Calculated properties

## Hf10Si6C (P-31m)
PET-MAD-S 1.6 (machine-learned potential) results
elastic modulus C44: 84.28 GPa
polycrystalline Poisson's ratio ν (Hill average): 0.223
longitudinal wave velocity of the polycrystalline aggregate: 4.816 km/s
aggregate shear-wave velocity VS: 2.876 km/s
Debye temperature derived from elastic moduli: 366.8 K

## Ga7P4As3 (R3m)
MACE-MPA-0 (machine-learned potential) results
elastic modulus C44: 35.80 GPa
polycrystalline Poisson's ratio ν (Hill average): 0.275
Vickers hardness (empirical model): 6.014 GPa
longitudinal wave velocity of the polycrystalline aggregate: 5.334 km/s
aggregate shear-wave velocity VS: 2.973 km/s
Debye temperature derived from elastic moduli: 351.6 K

## VAs2 (I4/mmm)
PET-OMat-S (machine-learned potential) results
elastic modulus C44: 58.02 GPa
polycrystalline Poisson's ratio ν (Hill average): 0.295
longitudinal wave velocity of the polycrystalline aggregate: 5.104 km/s
aggregate shear-wave velocity VS: 2.754 km/s
Debye temperature derived from elastic moduli: 366.8 K

## AlCo2Ta2 (P4/mbm)
PET-OMat-S (machine-learned potential) results
elastic modulus C44: 108.6 GPa
polycrystalline Poisson's ratio ν (Hill average): 0.319
longitudinal wave velocity of the polycrystalline aggregate: 5.045 km/s
aggregate shear-wave velocity VS: 2.604 km/s
Debye temperature derived from elastic moduli: 355.6 K

## BiHfSr2O6 (R3)
SevenNet-l3i5 (machine-learned potential) results
elastic modulus C44: 62.38 GPa
polycrystalline Poisson's ratio ν (Hill average): 0.296
longitudinal wave velocity of the polycrystalline aggregate: 5.252 km/s
aggregate shear-wave velocity VS: 2.825 km/s
Debye temperature derived from elastic moduli: 379.9 K

## TiZnGa (P63/mmc)
MACE-MPA-0 (machine-learned potential) results
elastic modulus C44: 88.88 GPa
polycrystalline Poisson's ratio ν (Hill average): 0.202
longitudinal wave velocity of the polycrystalline aggregate: 5.815 km/s
aggregate shear-wave velocity VS: 3.554 km/s
Debye temperature derived from elastic moduli: 472.7 K

## In2Au2CaSr (P-3m1)
PET-OMat-S (machine-learned potential) results
elastic modulus C44: 18.77 GPa
polycrystalline Poisson's ratio ν (Hill average): 0.301
longitudinal wave velocity of the polycrystalline aggregate: 2.966 km/s
aggregate shear-wave velocity VS: 1.581 km/s
Debye temperature derived from elastic moduli: 177.1 K

## Ta2CaO6 (P4/mmm), at the lattice parameters of SrTa2O6
MACE-MPA-0 (machine-learned potential) results
elastic modulus C44: 58.13 GPa
polycrystalline Poisson's ratio ν (Hill average): 0.291
longitudinal wave velocity of the polycrystalline aggregate: 6.684 km/s
aggregate shear-wave velocity VS: 3.630 km/s
Debye temperature derived from elastic moduli: 499.1 K